## Zr2CoAl3 (P63/mmc)
r2SCAN results
unscreened plasma frequency: 2.77 eV
RMS Fermi velocity: 3.54 ×10⁵ m/s
product of resistivity and mean free path: 24.0 ×10⁻¹⁶ Ω m²
minimum plasma frequency: 2.56 eV
largest principal plasma frequency: 3.14 eV
ρ × λ (best axis): 20.8 ×10⁻¹⁶ Ω m²

## Ni14AlAs (#123)
r2SCAN results
unscreened plasma frequency: 3.65 eV
RMS Fermi velocity: 2.15 ×10⁵ m/s
product of resistivity and mean free path: 10.9 ×10⁻¹⁶ Ω m²
minimum plasma frequency: 3.29 eV
largest principal plasma frequency: 3.82 eV
ρ × λ (best axis): 10.4 ×10⁻¹⁶ Ω m²

## Y6In2Al (P-62m)
r2SCAN results
unscreened plasma frequency: 2.87 eV
RMS Fermi velocity: 3.77 ×10⁵ m/s
product of resistivity and mean free path: 24.3 ×10⁻¹⁶ Ω m²
minimum plasma frequency: 1.02 eV
largest principal plasma frequency: 4.77 eV
ρ × λ (best axis): 9.26 ×10⁻¹⁶ Ω m²

## CuTi4Se8 (F-43m)
r2SCAN results
unscreened plasma frequency: 1.84 eV
RMS Fermi velocity: 2.26 ×10⁵ m/s
product of resistivity and mean free path: 35.3 ×10⁻¹⁶ Ω m²
transport spin polarization: 47 %

## Ca6RhAu2 (P-62m)
r2SCAN results
unscreened plasma frequency: 2.51 eV
RMS Fermi velocity: 4.19 ×10⁵ m/s
product of resistivity and mean free path: 35.6 ×10⁻¹⁶ Ω m²
minimum plasma frequency: 2.33 eV
largest principal plasma frequency: 2.84 eV
ρ × λ (best axis): 27.6 ×10⁻¹⁶ Ω m²

## BaPt3GeSi (#63)
r2SCAN results
unscreened plasma frequency: 3.80 eV
RMS Fermi velocity: 5.62 ×10⁵ m/s
product of resistivity and mean free path: 20.8 ×10⁻¹⁶ Ω m²
minimum plasma frequency: 2.74 eV
largest principal plasma frequency: 4.25 eV
ρ × λ (best axis): 15.2 ×10⁻¹⁶ Ω m²

## CoPt2 (#141)
r2SCAN results
unscreened plasma frequency: 4.45 eV
RMS Fermi velocity: 3.65 ×10⁵ m/s
product of resistivity and mean free path: 11.3 ×10⁻¹⁶ Ω m²
minimum plasma frequency: 4.09 eV
largest principal plasma frequency: 4.63 eV
ρ × λ (best axis): 10.3 ×10⁻¹⁶ Ω m²

## Zr6ZnC4 (Cmcm)
r2SCAN results
unscreened plasma frequency: 2.53 eV
RMS Fermi velocity: 3.01 ×10⁵ m/s
product of resistivity and mean free path: 25.8 ×10⁻¹⁶ Ω m²
minimum plasma frequency: 1.81 eV
largest principal plasma frequency: 3.17 eV
ρ × λ (best axis): 17.8 ×10⁻¹⁶ Ω m²

## CaRhZnSi2 (#119)
r2SCAN results
unscreened plasma frequency: 4.68 eV
RMS Fermi velocity: 5.28 ×10⁵ m/s
product of resistivity and mean free path: 12.7 ×10⁻¹⁶ Ω m²
minimum plasma frequency: 4.51 eV
largest principal plasma frequency: 4.77 eV
ρ × λ (best axis): 12.3 ×10⁻¹⁶ Ω m²

## Zr5Ni2Ir (#140)
r2SCAN results
unscreened plasma frequency: 2.10 eV
RMS Fermi velocity: 1.71 ×10⁵ m/s
product of resistivity and mean free path: 21.0 ×10⁻¹⁶ Ω m²
minimum plasma frequency: 1.79 eV
largest principal plasma frequency: 2.24 eV
ρ × λ (best axis): 19.0 ×10⁻¹⁶ Ω m²

## La2MgIr4Sn3 (#115)
r2SCAN results
unscreened plasma frequency: 3.44 eV
RMS Fermi velocity: 4.15 ×10⁵ m/s
product of resistivity and mean free path: 18.6 ×10⁻¹⁶ Ω m²
minimum plasma frequency: 3.01 eV
largest principal plasma frequency: 3.63 eV
ρ × λ (best axis): 16.9 ×10⁻¹⁶ Ω m²

## SrFeRhSi2 (I-4m2)
r2SCAN results
unscreened plasma frequency: 2.24 eV
RMS Fermi velocity: 2.98 ×10⁵ m/s
product of resistivity and mean free path: 30.4 ×10⁻¹⁶ Ω m²
minimum plasma frequency: 1.89 eV
largest principal plasma frequency: 2.40 eV
ρ × λ (best axis): 26.7 ×10⁻¹⁶ Ω m²

## Hf2ZrPd4As4 (#6)
r2SCAN results
unscreened plasma frequency: 0.97 eV
RMS Fermi velocity: 2.71 ×10⁵ m/s
product of resistivity and mean free path: 153 ×10⁻¹⁶ Ω m²
minimum plasma frequency: 0.73 eV
largest principal plasma frequency: 1.15 eV
ρ × λ (best axis): 97.0 ×10⁻¹⁶ Ω m²

## CuAuGa2 (#44)
r2SCAN results
unscreened plasma frequency: 5.97 eV
RMS Fermi velocity: 9.25 ×10⁵ m/s
product of resistivity and mean free path: 13.8 ×10⁻¹⁶ Ω m²
minimum plasma frequency: 5.48 eV
largest principal plasma frequency: 6.21 eV
ρ × λ (best axis): 12.8 ×10⁻¹⁶ Ω m²

## Cs2HgI (#63)
r²SCAN+rVV10 results
unscreened plasma frequency: 2.26 eV
RMS Fermi velocity: 4.90 ×10⁵ m/s
product of resistivity and mean free path: 49.9 ×10⁻¹⁶ Ω m²
minimum plasma frequency: 0.33 eV
largest principal plasma frequency: 3.22 eV
ρ × λ (best axis): 27.3 ×10⁻¹⁶ Ω m²

## titanium aluminide (TiAl) (#51)
r2SCAN results
unscreened plasma frequency: 3.05 eV
RMS Fermi velocity: 3.23 ×10⁵ m/s
product of resistivity and mean free path: 18.4 ×10⁻¹⁶ Ω m²
minimum plasma frequency: 2.54 eV
largest principal plasma frequency: 3.43 eV
ρ × λ (best axis): 15.8 ×10⁻¹⁶ Ω m²